First-principles data

DFT-r2SCAN run on LiMgSb (P4_2/mmc) finished: theoretical direct gap Eg^dir = 1.41 eV
DFT-HSE06 run on YTeCl (Pmmn) finished: theoretical direct gap Eg^dir = 2.24 eV
DFT-HSE06 run on K2MgSnSe4 (I-42m) finished: theoretical direct gap Eg^dir = 2.99 eV
DFT-HSE06 run on Ba2Pb (Pnma) finished: theoretical direct gap Eg^dir = 0.38 eV
DFT-HSE06 run on NaPt2Se3 (P6_3mc) finished: theoretical direct gap Eg^dir = 1.75 eV, density = 7.76 g cm⁻³, energy above the convex hull of competing phases = -36 meV atom⁻¹
DFT-HSE06 run on Cs2AgIrF6 (Fm-3m) finished: theoretical direct gap Eg^dir = 3.65 eV
DFT-HSE06 run on HfAsNBr2 (P21/m) finished: theoretical direct gap Eg^dir = 2.20 eV
r2SCANh run on KBi3O6 (R3) finished: theoretical direct gap Eg^dir = 2.32 eV, density = 7.53 g cm⁻³